First-principles data

Cd2Hg4STe5 in P3m1, +1.5% uniaxial strain along [1-100] / PBE0 (remark: doubtful) / calculated minimum vertical band gap: 0.494 eV
NaCdP in F-43m / DFT-HSE06 / calculated minimum vertical band gap: 0.861 eV / m_h* (harmonic average over directions): 0.170 m0